At the r2SCAN meta-GGA level, Fr3HBrF [C2/m] (remark: doubtful: the cell and its end members may not have kept one structure) shows a ΔH_mix relative to Fr3HF2 (P-3m1) and Fr3HBr2 (P-3m1) of 51.72 meV/atom.